DFT results

## orthorhombic Pt3Si(001) surface, 5.5 Å thick layer
PBEsol results
density of states within about 0.2 eV of the Fermi level: 0.733 states/eV per atom

## MgAg2Cu, (110) film, about 11 Å thick
LDA results
density of states within about 0.2 eV of the Fermi level: 0.320 states/eV per atom

## MgPd8(110) surface [I4/mmm], 11.7 Å thick layer
r2SCAN+SOC results
density of states within about 0.2 eV of the Fermi level: 1.200 states/eV per atom

## Ag6Cu(11-20) surface [R-3], 11.2 Å thick layer
HSE12 results
density of states within about 0.2 eV of the Fermi level: 0.248 states/eV per atom

## manganese(II) nitride(0001) surface [R-3c], 6.8 Å thick layer
r2SCAN+rVV10 results
density of states within about 0.2 eV of the Fermi level: 0.493 states/eV per atom
spin polarisation near the Fermi level: 35.72 %
largest spin moment on one atom: 3.502 μB

## Mg3Ir2RhIn3(10-10) surface [P-62m], 6.6 Å thick layer
SCAN+rVV10 results
density of states within about 0.2 eV of the Fermi level: 0.405 states/eV per atom

## CoAu3Al6 [P3m1], (11-20) surface, 8.5 Å film
PBEsol results
density of states within about 0.2 eV of the Fermi level: 0.323 states/eV per atom

## Ba2AuN2 [C2/c]
PBEsol results
density of states within about 0.2 eV of the Fermi level: 0.602 states/eV per atom

## CoNi4Cu5 [C2/m]
r2SCAN results
density of states within about 0.2 eV of the Fermi level: 0.744 states/eV per atom
spin polarisation near the Fermi level: -58.15 %
largest spin moment on one atom: 2.072 μB

## Fr2NbBr6(110) surface [Fm-3m], 7.6 Å thick layer
HISS results
density of states within about 0.2 eV of the Fermi level: 0.591 states/eV per atom

## Fe5Ni7(100) surface [C2/m], 10.5 Å thick layer
r2SCAN results
density of states within about 0.2 eV of the Fermi level: 0.650 states/eV per atom
spin polarisation near the Fermi level: -62.42 %
largest spin moment on one atom: 3.251 μB

## TiV3(101) surface [P4/nmm], 8.7 Å thick layer
PBEsol results
density of states within about 0.2 eV of the Fermi level: 1.414 states/eV per atom